First-principles data

At the DD-r²SCAN level, a Hg atom occupying an In lattice site in cubic In2O3 (on the In site with 6 O neighbours at a mean 2.19 Å, net spin 0 μB at charge +1 and 1 μB at charge 0) (remark: a lower electronic state was found; such values missed their lab check) shows a full width at half maximum of the emission band at 0 K for electron capture at charge +1 of 0.56 eV. According to DFT (r2SCAN), a Pb atom occupying a Zr lattice site in monoclinic O2Zr (P21/c) (net spin 1 μB at charge -1 and 0 μB at charge -2) (remark: one charge is never the lowest (negative U); such values missed their lab check) has a full width at half maximum of the emission band at 0 K for electron capture at charge -1 of 0.54 eV. According to DD-r²SCAN, a pair made of an O monovacancy and a Lu atom occupying a Hf lattice site in monoclinic HfO2 (on the O site with 3 Hf neighbours at a mean 2.08 Å, net spin 0 μB at charge -1 and 1 μB at charge -2) (remark: the pair isn't bound at some charges; the host also self-traps holes; such values missed their lab check) has an emission linewidth at 0 K for hole capture by the -2 charge state of 0.49 eV. At the hybrid DFT (HSE06) level, a pair made of a Mg atom occupying a Si lattice site and a Be atom occupying a Si lattice site in 4H-CSi (on the quasi-cubic site of Si and the quasi-cubic site of Si, net spin 0 μB at charge -2 and 1 μB at charge -3, in a metastable form at charge -3) (remark: the spin is unsure; the pair isn't bound at some charges; such values missed their lab check) shows a full width at half maximum of the emission band at 0 K for electron capture at charge -2 of 0.50 eV and an emission linewidth at 0 K for hole capture by the -3 charge state of 0.33 eV. According to DFT (r2SCAN), a pair made of an Al monovacancy and a Mg atom occupying an Al lattice site in wurtzite AlN (P63mc) (net spin 2 μB at charge +2 and 1 μB at charge +1, in a metastable form at charge +1) (remark: the same atoms are lower as another defect; one charge is never the lowest (negative U); such values missed their lab check) has a full width at half maximum of the emission band at 0 K for electron capture at charge +2 of 0.50 eV. According to DD-r²SCAN, an Al antisite on the As site in B3 AlAs (net spin 0 μB at charge +4 and 1 μB at charge +3) (remark: one charge is never the lowest (negative U); such values missed their lab check) has a full width at half maximum of the emission band at 0 K for electron capture at charge +4 of 0.21 eV. According to DD-r²SCAN, a vanadium atom occupying a Ga lattice site in monoclinic Ga2O3 (on the Ga site with 6 O neighbours at a mean 2.00 Å, net spin 1 μB at charge +1 and 2 μB at charge 0) (remark: such values missed their lab check) has a full width at half maximum of the emission band at 0 K for electron capture at charge +1 of 0.63 eV. According to DD-r²SCAN, Tc on In's site in zinc-blende InP (F-43m) (net spin 1 μB at charge +1 and 0 μB at charge 0) (remark: such values missed their lab check) has a full width at half maximum of the emission band at 0 K for electron capture at charge +1 of 0.12 eV and an emission linewidth at 0 K for hole capture by the 0 charge state of 0.11 eV. At the DD-r²SCAN level, an As atom occupying an O lattice site in wurtzite OZn (net spin 2 μB at charge +1 and 1 μB at charge 0) (remark: such values missed their lab check) shows a full width at half maximum of the emission band at 0 K for electron capture at charge +1 of 0.36 eV. At the hybrid DFT (HSE06) level, a N monovacancy in hexagonal BN (net spin 0 μB at charge +1 and 1 μB at charge 0) (remark: such values missed their lab check) shows a full width at half maximum of the emission band at 0 K for electron capture at charge +1 of 0.40 eV and an emission linewidth at 0 K for hole capture by the 0 charge state of 0.58 eV. At the DD-r²SCAN level, a pair made of the H interstitial and substitutional S in C (Fd-3m) (net spin 1 μB at charge 0 and 0 μB at charge -1) (remark: such values missed their lab check) shows an emission linewidth at 0 K for hole capture by the -1 charge state of 0.35 eV. According to hybrid DFT (HSE06), a pair made of a Ga monovacancy and a Zn atom occupying a Ga lattice site in wurtzite GaN (P63mc) (net spin 1 μB at charge +1 and 0 μB at charge 0) (remark: the same atoms are lower as another defect; such values missed their lab check) has a full width at half maximum of the emission band at 0 K for electron capture at charge +1 of 0.43 eV and an emission linewidth at 0 K for hole capture by the 0 charge state of 0.32 eV. According to DFT (r2SCAN), a C atom occupying an O lattice site in hexagonal La2O3 (net spin 2 μB at charge 0 and 1 μB at charge -1) (remark: such values missed their lab check) has a full width at half maximum of the emission band at 0 K for electron capture at charge 0 of 0.40 eV. According to hybrid DFT (HSE06), a pair made of a Si self-interstitial and substitutional As in diamond cubic Si (net spin 0 μB at charge +3 and 1 μB at charge +2) (remark: one charge is never the lowest (negative U); the pair isn't bound at some charges; such values missed their lab check) has a full width at half maximum of the emission band at 0 K for electron capture at charge +3 of 0.10 eV. According to DD-r²SCAN, a Li atom occupying an Al lattice site in α-Al2O3 (net spin 2 μB at charge +2 and 1 μB at charge +1) (remark: such values missed their lab check) has a full width at half maximum of the emission band at 0 K for electron capture at charge +2 of 0.84 eV. At the DD-r²SCAN level, a Tc atom occupying a Ti lattice site in rutile (O2Ti) (net spin 2 μB at charge +1 and 3 μB at charge 0) (remark: depends on the cell's size; the host also self-traps holes; such values missed their lab check) shows an emission linewidth at 0 K for hole capture by the 0 charge state of 0.42 eV. At the hybrid DFT (HSE06) level, Fe on Hf's site in HfSiO4 (I41/amd) (net spin 5 μB at charge -1 and 4 μB at charge -2) (remark: such values missed their lab check) shows a full width at half maximum of the emission band at 0 K for electron capture at charge -1 of 0.56 eV and an emission linewidth at 0 K for hole capture by the -2 charge state of 0.56 eV. At the DFT (r2SCAN) level, a pair made of a N monovacancy and a P atom occupying a Si lattice site in β-N4Si3 (on the N site with 3 Si neighbours at a mean 1.74 Å, net spin 0 μB at charge 0 and 1 μB at charge -1) (remark: one charge is never the lowest (negative U); such values missed their lab check) shows an emission linewidth at 0 K for hole capture by the -1 charge state of 0.63 eV. According to DD-r²SCAN, the N interstitial in HfO4Zr (Pc) (net spin 1 μB at charge +2 and 0 μB at charge +1, in a metastable form at charge +1) (remark: such values missed their lab check) has a full width at half maximum of the emission band at 0 K for electron capture at charge +2 of 0.67 eV. At the HISS level, Zn on Y's site in cubic Y2O3 (Ia-3) (on the Y site with 6 O neighbours at a mean 2.28 Å, net spin 3 μB at charge +2 and 2 μB at charge +1, in a metastable form at charge +1) (remark: the same atoms are lower as another defect; the spin is unsure; such values missed their lab check) shows a full width at half maximum of the emission band at 0 K for electron capture at charge +2 of 0.55 eV. According to hybrid DFT (HSE06), As on Ga's site in CuAu-I ordered InGaAs2 (P-4m2) (net spin 0 μB at charge +2 and 1 μB at charge +1) (remark: such values missed their lab check) has a full width at half maximum of the emission band at 0 K for electron capture at charge +2 of 0.13 eV. According to HISS, a vanadium atom occupying an Al lattice site in rhombohedral AlLaO3 (R-3c) (net spin 2 μB at charge 0 and 3 μB at charge -1) (remark: such values missed their lab check) has an emission linewidth at 0 K for hole capture by the -1 charge state of 0.58 eV. According to HISS, Ni on Cd's site in zinc-blende CdTe (F-43m) (net spin 2 μB at charge 0 and 1 μB at charge -1) (remark: such values missed their lab check) has a full width at half maximum of the emission band at 0 K for electron capture at charge 0 of 0.11 eV and an emission linewidth at 0 K for hole capture by the -1 charge state of 0.11 eV. At the hybrid DFT (HSE06) level, a vacancy of W in 2H-WSe2 (P63/mmc) (net spin 2 μB at charge 0 and 3 μB at charge -1, in a metastable form at charge 0) (remark: the spin is unsure; such values missed their lab check) shows an emission linewidth at 0 K for hole capture by the -1 charge state of 0.05 eV.